Computed values

According to PBE, K3CoGe4 (space group Pmmn, orthorhombic) has a net magnetic moment μ of 0.07 μB/atom.

At the LDA level, MoVS2Se2 (space group P-6m2) shows a net magnetic moment μ of 0.00 μB/atom.

At the PBEsol level, Cr3NbN4 (space group P4/mmm, tetragonal) shows a net magnetic moment μ of 0.94 μB/atom.

At the PBEsol level, Ti3CrCN3 (space group Cm, monoclinic) (uniaxially strained by -3% along [001]) shows a net magnetic moment μ of 0.19 μB/atom.

According to PBEsol, MgNiCr4O8 (space group F-43m, cubic) (+1.2% biaxial strain parallel to (111)) (remark: doubtful: a reported test of magnetic order or of stability may not show what is said of it) has a net magnetic moment μ of 0.84 μB/atom.

At the PBEsol level, Mn3Co3Pt2 (space group P-4m2, tetragonal) (uniaxially strained by +1% along [001]) shows a net magnetic moment μ of 1.78 μB/atom.

At the PBE level, Sr3CdIrO6 (space group R-3c, rhombohedral) shows a net magnetic moment μ of 0.09 μB/atom.

According to PBE, MnAuP (space group P-62m, hexagonal) (using the MnNiP cell parameters) has a net magnetic moment μ of 0.45 μB/atom.

At the PBEsol level, SrRuO3 (space group I4/mcm, tetragonal) shows a net magnetic moment μ of 0.32 μB/atom. When SrRuO3 (orthorhombic) is measured, the saturation moment per atom is 0.28 μB (low temperature).

According to PBE+U, Gd2PtAl6Si4 (space group R-3m, rhombohedral) has a net magnetic moment μ of 1.10 μB/atom.

According to r2SCAN, CsCl-type FeRh (-4.5% (001) biaxial strain, out-of-plane dimension fixed) has a net magnetic moment μ of 2.17 μB/atom. As measured, unstrained FeRh (CsCl-type, Pm-3m) has a saturation moment per atom of 1.85 μB (polycrystal, 52.0 at.% Rh; high-temperature ferromagnetic phase, extrapolated to 0 K, magnetization).

At the PW91 level, CoAg3 (space group Pmm2, orthorhombic) (uniaxially strained by -3% along [100]) shows a net magnetic moment μ of 0.43 μB/atom.